First-principles data

CCSD(T)//ωB97X-D3(BJ) run on gas-phase dissociative ionization e⁻ + Si(SiMe3)Cl3 → SiCl3⁺ + SiMe3 + 2 e⁻ (remark: not checked against measurements) finished: thermochemical threshold Eth(0 K) = 11.45 eV
binary-encounter-Bethe (BEB) theory on G0W0 levels//ωB97X-D3(BJ) run on gaseous TeMe(NHMe), name: methyl(methylamido)tellurium (remark: this method missed its lab check) finished: peak total electron-impact ionisation cross-section = 14.7 Å²
r2SCAN+rVV10 run on hydroxylated α-Al2O3(0001) surface with 15.3 bridging OH groups per nm², band of the skeletal bend at CH bonded to two C and Ru (mixed with the antisymmetric Ru-C stretch of CH bonded to two C and Ru; one mode per cell) at the reacting site after the step O-H* + Ru(EtCp)2 → O-Ru(EtCp)* + EtCpH, cell area 1.4 nm² (remark: the product may have lower forms) finished: band composition (share of the assigned motion) = 53 %
DFT (r2SCAN) run on Co at the Σ9 (221)[1-10] symmetric tilt grain boundary in fcc Ir, 1.13 solute atoms per nm² (remark: this method missed its lab check) finished: most negative segregation energy among the sites, from the most stable site in bulk Ir (negative = attractive) = -0.11 eV
DFT (r2SCAN) run on In at an Ta site in a-Cu50Ta50, avg. over sites (remark: not checked against measurements; a learned potential made the glass; only 2 sites gave a value; sites were chosen for an easy hop of the host's atom) finished: defect-pair binding energy with a neighbouring V_Ta (positive: attractive, negative: repulsive) = 0.43 eV, Em into a neighbouring V_Ta = 0.18 eV
TASK run on interstitial O atom close to the interface between SiO2 and 4H-SiC(11-20), 1.1 Å into the 4H-SiC from interface 2, bonded to 2 Si at charge 0, bonded to 2 Si at charge -2 (remark: one site in one model; its rebonding leaves an atom further out short of a bond; the defect moves or rebonds away from this site; its depth differs with its charge; the same calculation in HSE06 missed its lab check) finished: 0/-1 CTL referenced to the 4H-SiC VBM = 1.05 eV
DFT (PBEsol) run on wurtzite ZnO containing 8.33 at.% cadmium relative to total cations, (0001) film, biaxial strain ε = +1%, one quasi-random cation arrangement in a Zn44Cd4O48 cell (remark: the same calculation in r2SCAN+rVV10 missed its lab check; the gap is narrow, which makes responses unsure) finished: high-frequency dielectric constant perpendicular to the c axis = 5.69, ε∞ parallel to c = 5.63
DFT (PBEsol) run on perovskite SrTiO3:Nd,Al (1 Nd_Sr + 1 Al_Ti per 8 f.u.), one special quasirandom structure, stress-free geometry, space group P1, pseudocubic a ≤ b ≤ c, mechanically clamped single domain at 0 K (remark: the same calculation in r2SCAN+rVV10 missed its lab check; the cell is polar, so this may be a frozen ferroelectric's response; omits the quantum motion that keeps real SrTiO3 non-polar) finished: Tr(ε_static)/3 = 213, static dielectric constant ε0 in the a direction = 296, static κ along the b axis = 173, total (ionic + electronic) dielectric constant in the c direction = 169
DFT (LDA) run on antipolar orthorhombic Pbca HfO2 with a calcium cation fraction of 6.25% and a compensating oxygen-vacancy concentration of 3.12% of O sites, coherent with the (001) plane of the polar phase at -2% biaxial strain, in its own most stable orientation, one SQS supercell (Hf30Ca2O62) (remark: not checked against measurements) finished: shortest lattice parameter of the pseudocubic cell = 4.881 angstrom, intermediate axis length of the pseudocubic unit cell = 5.086 angstrom, length of the longest pseudocubic cell edge = 5.205 angstrom
r2SCAN ΔSCF on r2SCAN+rVV10 geometries run on hydroxylated anatase TiO2 (001) facet with 4.7 singly coordinated OH groups per nm², Zr atom (bonded to 4 Cl, and to 3 O of the surface) of intact adsorbed ZrCl4, coverage 0.78 × 10¹⁴ cm⁻² (remark: its lab check passed, but had no case like this; the real surface's full reconstruction is left out; its calibration, in a metal, may not carry over; less sure for a transition metal in a compound) finished: binding energy Eb of the zirconium 3d5/2 level with respect to the vacuum level of the surface without adsorbates (calibrated to one measured line) = 187.86 eV
PBEsol ΔSCF on r2SCAN+rVV10 geometries run on (0001) surface of AlN with three fluorine atoms for every four outermost aluminum atoms, surface Al atom (bonded to 3 N and F; 1.8 Å below the adsorbate-free surface's top heavy atom) beside intact adsorbed HNMe2, coverage 1.00 × 10¹⁴ cm⁻² (remark: its lab check passed, but had no case like this; the slab has an unscreened polarization field; the slab's own field lowers the top's lines by roughly 0.55 eV against the substrate's; a bond of the surface opens) finished: Al 2p3/2 BE shift from the substrate signal = 0.78 eV
ωB97X-D3(BJ) run on the gas-phase insertion RuCl4 + SiF2 → Ru(SiClF2)Cl3 (remark: a ground state's spin is unsure) finished: length of the reacting Ru–Cl bond in the first reactant = 2.16 angstrom, Mayer bond order of the reacting Ru-Cl bond in the first reactant = 1.10, first reactant's Hirshfeld charge on ruthenium = 0.51 e